When pyridine adsorbed on GaN(10-10), with one F on each top Ga and one H on each top N (coverage 1.01 per nm², intact) is calculated with RPBE-D3//r²SCAN+rVV10 (remark: not checked against measurements), the energy of adsorption, negative when adsorption is favorable is -0.69 eV. When HCl on the Si-terminated (111) surface of NiSi$_2$ precovered with 5.2 Cl/nm² (1.15 nm² cell) is calculated with RPBE//rev-vdW-DF2 (remark: the same calculation in rev-vdW-DF2 missed its lab check on clean surfaces), the E$_{ad}$ (negative = bound) is 0.03 eV and the weakening of adsorption relative to the clean surface (positive if weaker) is 0.01 eV. We ran optB88-vdW//rev-vdW-DF2 on HCOOH adsorbed on Mo(110) precovered with 3.6 PF3 per nm² (1.12 nm² cell) (remark: the same calculation in rev-vdW-DF2 missed its lab check on clean surfaces) and found that its E$_{ad}$ (negative = bound) is -1.89 eV and its weakening of adsorption relative to the clean surface (positive if weaker) is -0.16 eV. We ran rev-vdW-DF2 on Ru(acac)2(CO)2 adsorbed on Ru(10-15) precovered with 5.9 O per nm² (1.69 nm² cell, acac: acetylacetonate) (remark: this method missed its lab check on clean surfaces; the layer rearranges into a higher form than its reference, and a lower one may exist; the search may have missed a lower arrangement of the layer) and found that its E$_{ad}$ (negative = bound) is -1.99 eV. When ClF$_3$ on an initially clean (110) surface of In$_{0.5}$Ga$_{0.5}$As (coverage 0.69 per nm², intact) is calculated with HSE06-D3//r²SCAN+rVV10 (remark: the same calculation in r2SCAN+rVV10 missed its lab check; partly dissociated, with a bond stretched by over 18%; the alloy is an ordered stand-in; at best metastable, as a reacted form is lower in r2SCAN+rVV10), the energy of adsorption, negative when adsorption is favorable is -0.99 eV. We ran optB88-vdW//rev-vdW-DF2 on adsorbed Co(CO)$_3$(NO) on the silicon-terminated (111) surface of CoSi$_2$ already bearing 2.7 N(CH$_3$)$_2$ per square nanometer (1.12 nm² cell) (remark: the same calculation in rev-vdW-DF2 missed its lab check on clean surfaces) and found that its E$_{ad}$ (negative = bound) is -0.82 eV and its weakening of adsorption relative to the clean surface (positive if weaker) is -0.30 eV. We ran HSE06-D3//r²SCAN+rVV10 on Si2Cl6 adsorbed on aminated monoclinic HfO2(001), with 3.8 bridging NH2 and 3.8 bridging OH per nm² (coverage 0.95 per nm², intact) (remark: not checked against measurements; the surface is metastable, as it has a lower form) and found that its energy of adsorption, negative when adsorption is favorable is -1.99 eV. When I* on Al-terminated Al$_3$Ta(110) pre-covered with 6.5 I nm⁻² (1.4 nm² cell) is calculated with r²SCAN+rVV10//rev-vdW-DF2 (remark: the same calculation in rev-vdW-DF2 missed its lab check on clean surfaces; the layer rearranges into a higher form than its reference, and a lower one may exist; an adsorbed state may be short-lived; the layer has a lower arrangement that the search missed), the E$_{ad}$ (negative = bound) is -1.54 eV and the weakening of adsorption relative to the clean surface (positive if weaker) is 1.37 eV.